DFT results

Formula & Symmetry & Theory & Debye temperature (elastic) [K] \\
\hline
K2SrCd2O4 & C2/m & DFT (PBEsol) & 304.9 \\
CoAl₂Si₂ & C2/m & DFT (PBEsol) & 542.5 \\
MnRh₆Cd₅ & Cmmm & PET-OMat-S (machine-learned potential) & 280.0 \\
FrLi₂As & Pmmn & DFT (PBEsol) & 169.8 \\
BaCa₃Zn₄Sn₄ & C2/m & PET-OMat-S (machine-learned potential) & 254.4 \\
Cr₂Rh₅ & C2/c & DFT (PBEsol) & 498.7 \\
Au₄Pd₃ & Immm & r2SCAN meta-GGA & 211.6 \\
Ga₂PSb & Pmn2₁ & DFT (PBEsol) & 314.8 \\
Nb₃Ir₅ & Amm2 & PET-OMat-S (machine-learned potential) & 353.5 \\
K3RbAuBr2Cl & Pm & r2SCAN meta-GGA & 153.0 \\
Sn₂SSe₂Te & Imm2 & DFT (PBEsol) & 197.1 \\
HfTiS₄ & Imma & MACE-MPA-0 (machine-learned potential) & 298.3 \\
La4HfTi2O12 & R-3 & MACE-MPA-0 (machine-learned potential) & 416.2 \\
TaWSiC₃ & Cm & DFT (PBEsol) & 433.4 \\
Al₂B₃P₄As & R3m & DFT (PBEsol) & 649.6 \\
VZnGa₂ & I-4m2 & DFT (PBEsol) & 444.7 \\